When Ba₃PtZrSe₂S₄ (Cc, #9) is calculated with r2SCAN meta-GGA, the formation energy is -1.89 eV per atom.
We ran r2SCAN meta-GGA on Yb2Ge2O7 (Fd-3m) and found that its formation energy is -2.67 eV per atom.
When ThFe₃Hg₂ (P6/mmm, #191) is calculated with r2SCAN meta-GGA, the formation energy is 0.20 eV per atom.
When Ca₁₅PoS₁₄ (P6₃/mmc, #194) is calculated with r2SCAN meta-GGA, the formation energy is -2.39 eV per atom.